| compound | symmetry | case | method | calculated smallest direct gap [eV] |
|---|---|---|---|---|
| In2SeS | Pmn21 | -0.8% biaxial strain in the (001) plane | r²SCAN | 1.894 |